Computed values

- tetragonal Ge<sub>3</sub>Hf<sub>4</sub>Mo(101) surface (#140), 4.7 Å thick layer: DFT-r2SCAN electronic DOS in a window of about ±0.2 eV centered on the Fermi energy 0.697 states/eV per atom
- hexagonal BaPtZn(11-20) surface (#194), 8.8 Å thick layer: DFT-r2SCAN vacuum work function 2.77 eV
- marcasite-type Bi<sub>2</sub>Pt(100) surface, 11.2 Å thick layer: vdW-DF-cx (remark: doubtful: it includes the strain energy of another functional's geometry) γ<sub>surf</sub> 1.26 J/m^2
- tetragonal GaNiSc<sub>2</sub>(110) surface (#123), 4.5 Å thick layer: DFT-HSE06 electronic DOS in a window of about ±0.2 eV centered on the Fermi energy 0.881 states/eV per atom
- LaTaGe, (100) film, about 8 Å thick (on the ordered crystal's own axes), with Ce for the outermost La: HISS (remark: doubtful: this k-mesh is coarse for a metal) vacuum work function 3.53 eV
- trigonal Mg<sub>2</sub>O<sub>4</sub>Si (#164), substitutional Ta impurity at the Mg site (site 1 of 2), sublattice concentration 1/8: DFT-HSE06 (remark: doubtful: two programs disagree under PBEsol) largest single-site spin moment (m<sub>max</sub>) 1.615 μB
- MgHgZnSe3 (P3m1): DFT-r2SCAN cell parameter a 4.195 Å, c 10.28 Å
- In2Ga4N5As (P3), neutral In vacancy (4-fold site), 36-atom cell, from the pure elements: r2SCAN+rVV10 formation energy E<sub>f</sub> 6.42 eV
- tetragonal Al<sub>5</sub>AuRu<sub>4</sub>(101) surface (#123), 8.9 Å thick layer: DFT-r2SCAN electronic DOS in a window of about ±0.2 eV centered on the Fermi energy 0.530 states/eV per atom
- hexagonal NbNi<sub>3</sub> (#194): HSEsol C33 420.6 GPa, C44 77.29 GPa, max. Γ phonon freq. (computed cell) 286.4 1/cm, polycrystalline Poisson's ratio ν (Hill average) 0.310, isotropic aggregate V<sub>P</sub> 6.409 km s⁻¹, transverse wave speed c<sub>T</sub> in a polycrystalline solid 3.365 km s⁻¹
- tetragonal AlMn<sub>3</sub>V<sub>2</sub> (#123): SOGGA (remark: doubtful: it includes the strain energy of another functional's geometry) ΔH<sub>f</sub> -0.13 eV/atom
- monoclinic CsSbSn(110) surface (#12), 8.4 Å thick layer: DFT-r2SCAN conduction band minimum below the vacuum level 3.15 eV
- tetragonal CaPPd<sub>2</sub>Si (#107): PET-OMAD-S (machine-learned potential) bulk modulus B 116 GPa
- monoclinic Ca<sub>5</sub>Pt<sub>2</sub> (#15): DFT-r2SCAN volume 29.0 A^3/atom
- tetragonal CoFe<sub>7</sub> (#139): PBEsol+SOC electronic DOS in a window of about ±0.2 eV centered on the Fermi energy 0.782 states/eV per atom, largest single-site spin moment (m<sub>max</sub>) 2.459 μB, maximum on-site orbital magnetic moment (absolute value) 0.077 μB
- tetragonal Cu<sub>2</sub>TaZn<sub>3</sub>(110) surface (#123), 4.0 Å thick layer: DFT-r2SCAN γ<sub>surf</sub> 1.62 J/m^2
- Sc3ZnAl3Si2 (P-62m), Au substituting for Zn, 16.7% Au: DFT-PBEsol electronic DOS in a window of about ±0.4 eV centered on the Fermi energy 0.497 states/eV per atom
- cubic AuSbSr<sub>2</sub>(110) surface (#225), 13.7 Å thick layer: DFT-HSE06 conduction band minimum below the vacuum level 2.77 eV
- orthorhombic HfSiTi(010) surface (#62), 9.1 Å thick layer: DFT-HSE06 (remark: doubtful: it includes the strain energy of another functional's geometry) γ<sub>surf</sub> 2.35 J/m^2
- fluorite-type CoSi<sub>2</sub> (#225), substitutional Ga impurity at the Co site, sublattice concentration 1/8: DFT (LDA) (remark: doubtful: it includes the strain energy of another functional's geometry) energy of substitution 2.73 eV
- rhombohedral Al<sub>3</sub>Ti (#166), neutral Al-site vacancy (next to 9 Al and 3 Ti), Ti-rich limit, 36-atom supercell: DFT-r2SCAN formation energy E<sub>f</sub> 1.77 eV
- tetragonal SbScSr(100) surface (#129), 4.5 Å thick layer: DFT-PBEsol γ<sub>surf</sub> 0.82 J/m^2
- CPbZr<sub>2</sub> MAX phase(11-20) surface, 6.7 Å thick layer: HSEsol vacuum work function 3.31 eV
- Rh2Si (Pnma): HSEsol electronic DOS in a window of about ±0.4 eV centered on the Fermi energy 0.491 states/eV per atom